First-principles data

r2SCAN+rVV10 with HSE06 band edges predicts that the tetragonal Ba$_{2}$ZnN$_{2}$ (001)/cubic GaAs (100) heterojunction has a valence band lineup (Ba$_{2}$ZnN$_{2}$ measured from GaAs) of -0.103 eV and a conduction band lineup (Ba$_{2}$ZnN$_{2}$ measured from GaAs) of -0.225 eV.
r2SCAN+rVV10 with HSE06 band edges predicts that the tetragonal SnF$_{4}$ (001)/cubic GaAs (100) heterojunction has a valence band lineup (SnF$_{4}$ measured from GaAs) of -4.92 eV and a conduction band lineup (SnF$_{4}$ measured from GaAs) of -0.683 eV.